Computed values

Compound & Symmetry & Method & me* [m0] \\
\hline
K2SeS & P6_3mc & DFT (LDA) & 0.47 \\